{"formula": "tetragonal MoAl(100) surface", "sg": "P4/nmm", "case": "film thickness 9.6 Å", "xc": "SOGGA", "DOS within ~0.2 eV of EF [states/eV per atom]": 0.798}
{"formula": "La3FeAu", "sg": "C2/m", "case": "(010) surface, 5.7 Å film", "xc": "DFT (r2SCAN)", "DOS within ~0.2 eV of EF [states/eV per atom]": 0.729, "spin polarization near the Fermi level [%]": -11.66, "maximum site-projected spin moment [μB]": 0.837}
{"formula": "orthorhombic Zr5TiZn6(010) surface", "sg": "Cmmm", "case": "film thickness 20.7 Å", "xc": "DFT-LDA", "DOS within ~0.2 eV of EF [states/eV per atom]": 0.619}
{"formula": "tetragonal Ti4AgZn(110) surface", "sg": "P4/mmm", "case": "film thickness 4.2 Å", "xc": "hybrid DFT (HSE06)", "DOS within ~0.2 eV of EF [states/eV per atom]": 0.817}
{"formula": "NbPtSi", "sg": "Pnma", "case": "(010) surface, 7.6 Å film", "xc": "DFT-LDA", "DOS within ~0.2 eV of EF [states/eV per atom]": 0.874}
{"formula": "YZnSn2", "case": "(100) slab, roughly 9 Å in thickness, outermost Sn sites occupied by Ge", "xc": "hybrid DFT (HSE06)", "DOS within ~0.2 eV of EF [states/eV per atom]": 0.342}
{"formula": "orthorhombic YIrGa(001) surface", "sg": "Pnma", "case": "film thickness 7.7 Å", "xc": "DFT (PBEsol)", "DOS within ~0.2 eV of EF [states/eV per atom]": 0.821}
{"formula": "TaMoNiAl", "sg": "F-43m", "xc": "DFT (r2SCAN)", "DOS within ~0.2 eV of EF [states/eV per atom]": 0.330, "⟨vF⟩ [10⁵ m/s]": 2.257}